Computed values

* ferroelectric orthorhombic hafnia, O vacancy adjacent to Hf-site Zr, charge +1, spin 1/2, on the O site with 3 Hf at a mean 2.10 Å, about C1 symmetry, nucleus: Zr with 6 O at 2.11 to 2.21 Å, part of the defect and with the most spin: HSE (remark: the electron may be partly the host's own) Nf↑ − Nf↓ in the atom's PAW sphere 0.001 electrons